formula; symmetry; method; Ti-projected mean phonon frequency [cm-1]; Pt-projected mean phonon frequency [cm-1]; Sb-projected mean phonon frequency [cm-1]
Pt4Sb4Ti3; I-42m; DFT-r2SCAN; 242; 120; 150